First-principles data

At the r2SCAN+rVV10 level, ZnK2Te2 in Ibam, no. 72 shows a net moment of 0.00 μB per atom.